crystal, symmetry, theory, result
CaZn2In2, "I4/mmm, No. 139", DFT (r2SCAN), unscreened plasma energy of free electrons 6.39 eV; least unscreened plasma energy over polarisations 6.00 eV; lowest plasmon 11.64 eV; plasmonic quality −ε1/ε2 at 633 nm 0.16; sunlight absorbed by an opaque piece 36 %; daylight through a 10 nm film 20 %
RbNaTl2Br4, "P2/m, No. 10", r²SCAN+rVV10, volume 34.7 Å³ per atom